DFT results

V3MoSi2 (Fmm2) | HSE06 hybrid DFT | computed band gap 0.00 eV